First-principles data

Formula & Symmetry & System & Method & Remark & Result \\
\hline
CH$_{2}$CCH adsorbed on the Al-terminated θ-CuAl$_{2}$(001) surface & - & - & rev-vdW-DF2 & this method missed its lab check & energy of formation from CH$_{4}$(g) and H$_{2}$(g) 2.93 eV \\
formation of adsorbed Cp and SiH$_{3}$ from adsorbed cyclo[CH(SiH$_{3}$)CHCHCHCH] on silicon-terminated hexagonal MoSi$_{2}$(10-11) & - & - & harmonic transition-state theory on r2SCAN+rVV10//rev-vdW-DF2 & the same calculation in rev-vdW-DF2 missed its lab check on barriers; the surface itself rearranges & lg(k$_{fwd}$/s⁻¹) at 200 °C -3.6; lg(k$_{fwd}$/s⁻¹) at 300 °C -0.8; lg(k$_{fwd}$/s⁻¹) at 400 °C 1.2; log10(k$_{rev}$/s⁻¹) at 300 °C, per site at unit coverages -4.2; log10 of the reaction probability per incident gas molecule at 300 °C -7.2 \\
Cu(100) (clean surface) & - & ordered monolayer of the phosphonic acid C8H19O3P (R-PO(OH)2 → RPO3* + H2, R = octyl), 5.26 molecules per nm², 2 per cell & rev-vdW-DF2 & this kind of calculation missed its lab check & z$_{max}$(molecules) − z$_{max}$(uncoated surface), excluding H atoms 11.5 angstrom \\
beta-silicon nitride & - & Mg-O pair (Mg$_{Si}$–O$_{N}$), charge 0, spin 1/2, on the N site with 3 Si at a mean 1.74 Å, about C1 symmetry, nucleus: Si with 4 N at 1.72 to 1.74 Å, 1.74 Å from the atom with the most spin, the higher in isotropic coupling's size of 2 such & HSE06 & - & N↑ − N↓ in the atom's Voronoi cell 0.002 electrons; s-orbital spin population in the atom's PAW sphere -0.003 electrons; net p-electron spin within the atom's projector augmented-wave sphere -0.007 electrons; d-projected spin magnetization within the atom's PAW sphere 0.007 electrons \\
aqueous conversion of [FeCl2(OH)(H2O)2] (trigonal bipyramidal, sextet) to [FeCl2(OH)(H2O)3] (octahedral, sextet) & - & balanced by liquid water & ωB97M-V/SMD//B3LYP-D4 with 12 explicit outer waters and a learned potential's vibrations & not checked against measurements; unsure by about 10 kJ/mol & standard ΔG at 25 °C 5.0 kJ mol⁻¹ \\
Si-terminated fluorite CoSi2(111) / C11b WSi2(110) junction & - & listed from the bottom up, matched at 4:3 surface cells, strained by up to 2.3%, close-packed rows parallel & RPBE & the same calculation in r2SCAN missed its lab check; an idealized interface & work of adhesion between CoSi$_{2}$ (bottom) and WSi$_{2}$ (top) 2.02 J/m² \\
reaction TiCpCl* → Ti(Cp)* + Cl* on Si-terminated C54-TiSi2(111) & - & - & RPBE//rev-vdW-DF2 & - & forward activation barrier from the adsorbed reactant 0.21 eV \\
reaction Mo(N(CH3)2)4* + H* → Mo(N(CH3)2)3* + HN(CH3)2* on Mo(110) precovered with 4.6 H per nm² & - & 1.75 nm² cell & r2SCAN+rVV10//rev-vdW-DF2 & the same calculation in rev-vdW-DF2 missed its lab check on clean surfaces' barriers; the clean surface's cell may differ in width & change in apparent activation energy relative to the clean surface, both measured from the gas phase 0.03 eV \\
a-InGaZnO$_{4}$ model prepared by cooling at 3 K/ps & - & In atom (bonded to 5 O at 2.03 to 2.27 Å), defect-free, quenched sample 5 & HSE06 on r2SCAN geometries & such values missed their lab check, which had only other elements; a learned potential made the glass & ¹¹⁵In quadrupolar coupling constant C_Q 164 MHz \\
a single Mo adatom on Ta(110) under 1.5% of biaxial compression & - & - & RPBE & the same calculation in r2SCAN+rVV10 missed its lab check on metal adatoms & ΔE$_{ads}$ from the free atom (negative = exothermic) -4.712 eV \\
H$_{2}$(ads) → 2 H(ads) on acac-covered Ru(0001) (1.9 ligands nm⁻²) & - & 1.59 nm² cell, acac: acetylacetonate & optB88-vdW//rev-vdW-DF2 & not checked against measurements; an adsorbed state may be short-lived & reaction energy with each species adsorbed separately -0.64 eV \\
GaBr3 adsorbed on α-cristobalite SiO2(101) with 4.9 single silanols per nm² & - & coverage 0.61 per nm², intact & HSE06-D3//r2SCAN+rVV10 & the same calculation in r2SCAN+rVV10 missed its lab check; counts from the monomer, though the vapour can be largely dimers & adsorption energy (negative if bound) -1.31 eV \\
In-Zn-O in the amorphous phase (In:Zn at. ratio 1:1) & - & O atom (bonded to 3 In and 1 Zn; 2.96 Å from the defect) at interstitial H (charge -1; as H on metal; nearest metals Zn at 1.6 Å, In at 2.1 Å, In at 2.3 Å, Zn at 2.6 Å and Zn at 3.1 Å) & r2SCAN & not checked against measurements; a learned potential made the glass; usually not the lowest form at this charge; includes a lasting rearrangement of the glass; without the cell's charged background, about 0.2 eV higher per unit of positive charge; with the core hole its sign may differ & initial-state ΔBE(O 1s) vs. the O mean in the defect-free film 0.45 eV; initial-state O 1s core-level binding energy shift relative to the same atom in the defect-free structure 0.04 eV \\
the gas-phase dissociation SnBrI⁺ → SnI⁺ + Br & - & - & ωB97M-V//ωB97X-D3(BJ) & not checked against measurements & 0 K dissociation energy 1.17 eV \\
otherwise unpassivated Si(001)-(2×1) with Ge in the topmost layer & - & reaction GeH2* → GeH* + H* (decomposition of an adsorbed fragment; the group's H moves to a surface Ge atom that is bonded to its site) bridging neighbouring atoms of two dimers in one row (Ge and Ge), 2.36 nm² cell & transition-state theory on RPBE//r2SCAN+rVV10 & r2SCAN+rVV10 missed its lab check on barriers; a lower path may exist; the reference surface relaxed to a lower form & log10 of the rate coefficient for crossing the barrier, in s⁻¹, at 400 °C 6.0; log10 of the rate coefficient for crossing the barrier, in s⁻¹, at 600 °C 7.7; log10 of the rate coefficient for crossing the barrier, in s⁻¹, at 800 °C 8.7; log10 of the rate coefficient for crossing the barrier, in s⁻¹, at 1000 °C 9.4 \\
surface reaction cyclo[C(CH)CCCHCH]* → CHC(C)CHCHC* on a NiSi$_{2}$(111) surface terminated by Si & - & - & harmonic transition-state theory on rev-vdW-DF2 & this method missed its lab check on barriers; the saddle has no imaginary mode on a rigid slab & lg(k$_{fwd}$/s⁻¹) at 200 °C -5.4; lg(k$_{fwd}$/s⁻¹) at 300 °C -2.1; lg(k$_{fwd}$/s⁻¹) at 400 °C 0.2 \\
argutite (germania) & - & B replacing O & HSE06 & an unsure finite-size correction; the host's gap may be too narrow & ε(+5/+3) − E$_{v}$ 2.03 eV; E$_{c}$ − ε(+5/+3) 1.78 eV \\
reaction Pt(MeCp)(CH3)3* → Pt(MeCp)(CH3)2* + CH3* on Si-terminated PtSi(011) (axes b < a < c) precovered with 3.8 N(CH3)2 per nm² & - & 1.58 nm² cell & rev-vdW-DF2 & this method missed its lab check on clean surfaces' barriers; it binds differently on the clean surface & change in apparent activation energy relative to the clean surface, both measured from the gas phase 0.54 eV \\
gaseous SrMe2⁻ & - & doublet, anion of: dimethylstrontium & ωB97X-D3(BJ) & - & Sr Hirshfeld charge 0.10 e; Hirshfeld charge per methyl ligand -0.55 e; Hirshfeld spin on Sr 0.93; Hirshfeld fragment spin population per methyl ligand 0.04 \\
4H-SiC & P63mc & B on C's site, 4H polytype, charge +1, spin 1, on the quasi-cubic site of C, about Cs symmetry & DD-PBE0 on HSE06 geometries & such values missed their lab check; the ground state is unsure; not corrected for spin contamination; values under 150 MHz may be the supercell's & ZFS parameter D (spin-spin only) 2717 MHz; magnitude of the transverse zero-field splitting from dipolar spin-spin coupling alone 21 MHz \\
Mn_Ni substitution at the Σ3 (112)[1-10] STGB in CsCl-type NiAl & - & 4.98 solute atoms per nm² & PBEsol + Landauer transport & the same calculation in r2SCAN missed its lab check on pure metals' clean boundaries; what a magnetic solute adds depends strongly on the functional; may not be converged & spin-up specific resistance 0.798 fΩ m²; specific resistance, ↓ spin channel only 2.23 fΩ m² \\
bare W(110) & - & C atom (in C5O5W; bonded to O and W, and to 3 W of the surface; C-O 1.38 Å, C-W 2.25 Å, C-surface W 2.09 to 2.27 Å) of reacted W(CO)6 (split into C5O5W (on W) and CO (on W)), coverage 0.88 per nm² & PBEsol ΔSCF on r2SCAN+rVV10 geometries & its lab check passed, but had no case like this; other products may be lower & BE(C 1s) relative to the Fermi edge with single-line experimental calibration 284.62 eV \\
bimolecular gas-phase insertion step SiF$_{2}$ + TiF$_{4}$ → Ti(SiF$_{3}$)F$_{3}$ & - & - & ωB97M-V//ωB97X-D3(BJ) & this method missed its lab check on transition metals' reaction enthalpies & enthalpy change from reactants to products at 298 K -68.1 kJ mol⁻¹; reaction Gibbs free energy (T = 100 °C, p = 1 bar) -11.1 kJ mol⁻¹; reaction Gibbs free energy (T = 200 °C, p = 1 bar) 5.1 kJ mol⁻¹; reaction Gibbs free energy (T = 300 °C, p = 1 bar) 21.4 kJ mol⁻¹; reaction Gibbs free energy (T = 400 °C, p = 1 bar) 37.6 kJ mol⁻¹ \\
gas-phase reaction AlMe2(NHiPr) → AlMe2(NH2) + propene & - & - & CCSD(T)//PBE0-D3(BJ) & not checked against measurements & reaction enthalpy change, ΔH$_{rxn}$ (298 K) 60.8 kJ mol⁻¹ \\
Ga dangling bond (backed by two As and one O) with added H near the interface of Al2O3 on Ga-terminated GaAs(001) & - & 0.7 Å into the GaAs from interface 1, the upper cation-terminated (001) face of GaAs against Al2O3 & r2SCAN & one site in one model; a lower structure may be missing; not checked against measurements & E$_{bind}$ of H (isolated-atom reference, positive = stable against loss of the atom), same charge 0 with and without the atom 3.18 eV; binding energy of H in the p-type limit (E$_{F}$ at the GaAs VBM, free-atom reference, positive if bound) 2.40 eV; binding energy with respect to free atomic hydrogen for a mid-gap Fermi level in GaAs (positive means favourable) 2.83 eV; E$_{bind}$(H) (isolated-atom reference, exothermic positive, E$_{F}$ = E$_{CBM}$ of GaAs) 3.18 eV \\
Σ57 (227)[1-10] symmetric tilt grain boundary in fcc Rh & - & - & r2SCAN & not checked against measurements & ideal work of separation referenced to relaxed pristine surfaces 4.25 J/m²; work of separation of the perfect crystal along the grain boundary planes 5.43 J/m² \\
reaction Ti(N(CH3)2)3(NH3)(Cp)* → Ti(HN(CH3)2)(N(CH3)2)2(NH2)(Cp)* on N/Ti-terminated TiN(100) & - & - & rev-vdW-DF2 & this method puts whole depositions too far uphill & reaction energy with each species adsorbed separately 0.25 eV \\
CaF2-type cobalt disilicide & - & Re-vacancy pair (Re$_{Co}$–V$_{Co}$), in the lowest form on its migration path & r2SCAN & not checked against measurements & algebraically smallest eigenvalue of P$_{ij}$, the elastic dipole tensor (positive if the crystal expands) -0.7 eV; median of the three elastic dipole tensor eigenvalues (positive when the crystal tends to expand) 5.0 eV; largest principal value of the elastic dipole tensor (positive for lattice expansion) 9.1 eV \\
HfO$_{2}$(-111) (monoclinic, fluorinated, F coverage 18.3 nm⁻²) & - & surface Hf atom (bonded to 4 F and 4 O; 2.2 Å below the adsorbate-free surface's top heavy atom; one of 2 alike) beside intact adsorbed pyridine, coverage 0.76 per nm² & HSE06 ΔSCF on r2SCAN+rVV10 geometries & its lab check passed, but had no case like this; the surface is metastable, as it has a lower form; a bond of the surface opens; less sure for a transition metal in a compound & Hf 4f7/2 relative binding energy (substrate line set to zero) 0.93 eV \\
diamond cubic Si & Fd-3m & Cu on Si's site, charge -1, no free-carrier scattering, 1e20 defects/cm³ & r2SCAN + T-matrix and Boltzmann transport & this method missed its lab check on dopants that give free carriers; rough, as its electronic state depends on the k-points; sensitive to a small gap between the defect's levels & 200 K lattice thermal conductivity 71.6 W m⁻¹ K⁻¹; 400 K lattice thermal conductivity 44.2 W m⁻¹ K⁻¹; 600 K lattice thermal conductivity 33.1 W m⁻¹ K⁻¹ \\
wurtzite-type Al$_{0.75}$Sc$_{0.25}$N(0001) capacitor with Ta-terminated TaN(111) electrodes at zero bias & - & 8 cation planes thick, ordered alloy with zigzag chains of the rarer cation, rock-salt TaN strained to fit the film, abrupt single-domain model, planes counted from the interface that the polarization points away from & r2SCAN+rVV10 & not checked against measurements; an electrode reconstructed & avg. cation Bader charge, cation plane no. 7 2.26 e; avg. cation Bader charge, cation plane no. 8 1.94 e \\
[Al(C$_{3}$H$_{7}$NO$_{2}$)(OH)(H$_{2}$O)$_{4}$]²⁺ complex in water & - & octahedral, singlet, ligand bound by 1 carboxyl O, protonated at amine N; ligand, in any protonation state: L-alaninate & ωB97M-V/SMD//B3LYP-D4 with 12 explicit outer waters & - & sum of IAO charges on the outer-shell water molecules 0.46 e \\